DFT results

Task: estimate the r2SCAN meta-GGA result for Lu2C3N6 in C2/m, No. 12.
Answer: formation energy per atom -0.93 eV atom⁻¹

Q: What does evGW0@r2SCAN give for Al2GaSb3 in C222_1, No. 20?
A: The calculated energy band gap is 1.52 eV.

Task: estimate the SevenNet-0 (machine-learned potential) result for GaZnNi in P4_2/mmc, No. 131.
Answer: lowest zone-centre optic mode frequency (negative when imaginary) 30.41 cm⁻¹

Q: What does r2SCAN meta-GGA give for La2Rh4FeNiB2 in I4/mmm?
A: The formation energy per atom is -0.52 eV atom⁻¹.

Q: What does AM05 give for Ba5Sb2OS in P4/mmm, No. 123?
A: The formation energy per atom is -1.70 eV atom⁻¹.

Task: estimate the HSE06 hybrid DFT result for Zn4Cu2Rh in I4/mmm, No. 139.
Answer: DOS within ~0.2 eV of EF 0.253 states/eV per atom

Q: What does r2SCAN meta-GGA give for PbSnCaTe3 in Imm2, No. 44?
A: The me* is 0.14 m_0.

Q: What does HSE06 hybrid DFT give for CdZnRuTi3 in I4/mmm, No. 139?
A: The calculated energy band gap is 0.00 eV.

Q: What does r2SCAN meta-GGA give for ordered Ga0.25Al0.75N in P3m1, No. 156 (at a pressure of 20 GPa)?
A: The volume is 9.8 A^3/atom.

Q: What does DFT (PBEsol) give for Y2DySi6 in R-3m, No. 166?
A: The volume is 18.4 A^3/atom.

Task: estimate the r2SCAN meta-GGA result for Ga2Al3P2Sb3 in R3m (at 1.5 GPa).
Answer: lowest zone-centre optic mode frequency (negative when imaginary) 38.11 cm⁻¹

Q: What does DFT-LDA give for CuRu in P4/mmm, No. 123 (fixed RuIr cell)?
A: The DOS within ~0.2 eV of EF is 1.601 states/eV per atom, the mean Fermi velocity ⟨vF⟩ is 3.220 10⁵ m/s and the largest local magnetic moment (spin contribution) is 0.000 Bohr magnetons.